{"formula": "tetragonal intermetallic Rh₈Pd", "sg": "I4/mmm", "case": "neutral Pd-on-Rh antisite (next to 2 Pd and 10 Rh), 27-atom cell", "xc": "GGA-PBEsol", "density of states within about 0.4 eV of the Fermi energy [states/eV per atom]": 1.486}
{"formula": "triclinic Al2 As1 Ga1 N2", "sg": "P1", "xc": "r²SCAN", "density of states within about 0.4 eV of the Fermi energy [states/eV per atom]": 0.051}
{"formula": "tetragonal intermetallic Zr₅Cu₃", "sg": "P4/mmm", "case": "neutral O interstitial, 32-atom cell", "xc": "HSEsol", "density of states within about 0.4 eV of the Fermi energy [states/eV per atom]": 0.626}
{"formula": "monoclinic intermetallic W₄Mo₃", "sg": "C2/m", "case": "neutral W-site vacancy (site 1 of 2), 28-atom cell", "xc": "TM", "density of states within about 0.4 eV of the Fermi energy [states/eV per atom]": 0.567}
{"formula": "monoclinic C1 Ge3 Si1", "sg": "Cm", "case": "B incorporated on the C sublattice (next to 3 Ge and 1 Si), 1 in 6", "xc": "GGA-PBEsol", "density of states within about 0.4 eV of the Fermi energy [states/eV per atom]": 0.090}
{"formula": "hexagonal intermetallic WMn₂", "sg": "P6₃/mmc", "case": "Mg incorporated on the Mn sublattice (site 1 of 2), 1 in 24", "xc": "BLYP", "density of states within about 0.4 eV of the Fermi energy [states/eV per atom]": 1.269}
{"formula": "hexagonal As2 Hf4 P1 Sb1", "sg": "P6̄m2", "case": "Sn incorporated on the Sb sublattice, 1 in 4", "xc": "HSE", "density of states within about 0.4 eV of the Fermi energy [states/eV per atom]": 0.242}
{"formula": "tetragonal intermetallic Y₃Fe₄Ga₄", "sg": "I4̄2m", "xc": "HSE", "remark": "doubtful: the run may have ended in a false, metastable or unconverged electronic or spin state", "density of states within about 0.4 eV of the Fermi energy [states/eV per atom]": 0.464, "spin polarization near the Fermi level [%]": -31.10, "largest atomic spin magnetic moment [μB]": 2.997}